PBEsol+DMFT run on tetragonal cupric oxide [P4_2/mmc], uniaxially strained by -1.2% along [001] finished: largest lasting magnetic moment of any d shell in the paramagnetic regime = 0.828 μ_B, maximum equal-time d-shell moment = 0.936 μ_B
GGA-PBEsol run on monoclinic Pb4Se3Te [C2/m] finished: highest Γ-point phonon frequency of the simulation cell = 133.3 cm-1
r2SCAN+rVV10 run on MoWFe8 [Cmmm] finished: E_f = 0.08 eV atom⁻¹
GGA-PBEsol run on rhombohedral KBrCl2 [R-3m] finished: C11 = 10.76 GPa, C12 = 7.90 GPa, C13 = 9.57 GPa, C33 = 23.35 GPa, C44 = 0.28 GPa, highest Γ-point phonon frequency of the simulation cell = 273.3 cm-1
HISS+SOC run on cubic Ca6HfSe2S6 [Fm-3m] finished: theoretical direct band gap = 3.635 eV
r²SCAN run on rhombohedral BeZn4S3Te2 [R3m], -2% biaxial strain parallel to (10-10) finished: atomic volume = 21.6 Å³/atom
r²SCAN run on Al7As5Sb2 [I-4m2] finished: E_f = -0.50 eV atom⁻¹
MACE-MPA-0 (machine-learned potential) run on hexagonal indium nickel selenide InNiSe2 [P-6m2] finished: atomic volume = 21.7 Å³/atom
HSE run on cubic Ta-Rh-Zn compound TaRh2Zn [Fm-3m] finished: atomic volume = 14.5 Å³/atom
GGA-PBEsol run on CuAl [Pm-3m], +2.4% biaxial strain in the (001) plane finished: electronic DOS in a window of about ±0.2 eV centered on the Fermi energy = 0.293 states/eV per atom, average electron speed at the Fermi level = 9.366 10⁵ m/s, average in-plane stress (σxx + σyy)/2 (tensile > 0) = -1.424 GPa
HSE run on rhombohedral lithium scandium tantalum oxide LiSc2TaO6 [R3], +1.5% biaxial strain parallel to (0001) finished: atomic volume = 11.8 Å³/atom
PBEsol+DMFT run on monoclinic Fe2Sb2O7 [C2/m], in the unit cell of Fe2As2O7 finished: largest lasting magnetic moment of any d shell in the paramagnetic regime = 3.807 μ_B, maximum equal-time d-shell moment = 3.835 μ_B
MACE-MPA-0 (machine-learned potential) run on rhombohedral lithium scandium niobium oxide LiSc2NbO6 [R3], +4.5% (0001) biaxial strain, out-of-plane dimension fixed (remark: without LO-TO splitting) finished: top zone-centre optical mode = 671 cm-1
HSE run on MgTa2Ti [P4/mmm] finished: atomic volume = 18.5 Å³/atom
GGA-PBEsol run on zinc-blende strontium oxide finished: E_f = -2.65 eV atom⁻¹; vs measured: SrO (NaCl type, Fm-3m): formation enthalpy = -592 kJ/mol (298 K)
GGA-PBEsol run on rhombohedral cesium erbium sulfide CsErS2 [R-3m] finished: magnetic moment = 0.75 μB per atom
TM run on trigonal cesium tin antimonide CsSnSb [P3m1] finished: atomic volume = 40.1 Å³/atom
PET-OMAD-S (machine-learned potential) run on tetragonal Na2CuPS4 [I-4] finished: E_f = -0.70 eV atom⁻¹
HSE run on A15 V3Au [Pm-3n] finished: E_f = -0.04 eV atom⁻¹
optB86b-vdW run on monoclinic Sn3SiGe4 [Cm], at 1 GPa finished: theoretical band gap Eg = 0.00 eV
GGA-PBEsol run on hexagonal titanium cobalt silicide TiCoSi [P-62m], uniaxially strained by -1.2% along [11-20] finished: electronic DOS in a window of about ±0.2 eV centered on the Fermi energy = 0.689 states/eV per atom, energy relative to the unstrained structure = 1.391 meV/atom, σ (uniaxial, tension positive) = -3.207 GPa
HSE06+BSE run on tetragonal calcium fluoride [P4_2/mnm] finished: lowest direct exciton binding energy = 1.772 eV, n(589 nm) with excitonic effects = 1.522; vs measured: CaF2 (Fm-3m): exciton binding energy = 1 eV (single crystal, from exciton peak to conduction band bottom, spectra accuracy about 0.6 eV, X-ray emission/quantum yield spectra); CaF2 (cubic, Fm-3m): refractive index = 1.4338 (single crystal, at 589 nm, 298 K)
GGA-PBEsol run on MgSc2Sn [P4/mmm] finished: lowest Γ-point phonon frequency excluding acoustic modes (imaginary reported as negative) = 141.8 cm-1, basal-plane resistivity due to electron-phonon scattering at room temperature = 23.36 μΩ·cm, c-axis electron-phonon resistivity at room temperature = 33.75 μΩ·cm, electron-phonon coupling parameter = 0.213, electronic mean free path ℓ at room temperature = 5.904 nm
PET-OMAD-S (machine-learned potential) run on cubic hafnium niobium carbide Hf3NbC4 [Pm-3m] finished: lowest Γ-point phonon frequency excluding acoustic modes (imaginary reported as negative) = 145.5 cm-1
r2SCAN+D3(BJ)-ATM run on orthorhombic beryllium zinc telluride BeZn2Te3 [Cmc2_1] finished: theoretical band gap Eg = 2.26 eV
GFN1-xTB (tight binding) run on rhombohedral B2NAs [R3m] (remark: without LO-TO splitting) finished: top zone-centre optical mode = 1019 cm-1
r²SCAN run on rhombohedral tin lead oxide SnPb3O6 [R3] finished: speed of sound (shear waves, polycrystal) = 1.405 km s⁻¹, elastic-constant Debye temperature TD = 175.0 K
r²SCAN run on tetragonal Co-Ru-Ag compound CoRuAg [I4mm] (remark: without LO-TO splitting) finished: top zone-centre optical mode = 228 cm-1
r²SCAN run on rhombohedral CaZn3SeTe3 [R3m], -0.8% biaxial strain parallel to (0001) finished: atomic volume = 30.0 Å³/atom
DFT-LDA run on hexagonal magnesium iridium phosphide MgIrP [P-6m2] finished: E_f = -0.52 eV atom⁻¹
r2SCAN-L run on W2Cu [Fmmm] finished: atomic volume = 14.8 Å³/atom
EV93 run on rhombohedral KLaSSe [R3m] finished: theoretical band gap Eg = 2.86 eV